WC run on ordered AlAs0.25P0.75 (space group P-43m) finished: reciprocal of the direction-averaged inverse hole effective mass = 0.311 m_e
DFT (LDA) run on FeTi, (110)-oriented film, t ≈ 12 Å, outermost Fe atoms replaced with Zn finished: WF = 4.96 eV
rVV10 run on Ge4SSnTe4 (space group P1), neutral V(Te) (site 2 of 4), 30-atom host supercell, chemical potentials taken from the elemental phases finished: E_form = 2.36 eV
vdW-DF2 run on defect chalcopyrite CdGa2Se4 (space group I-4), Bi(Cd), on 1 of 5 sublattice sites (remark: doubtful: it includes the strain energy of another functional's geometry) finished: ΔE_sub = 2.08 eV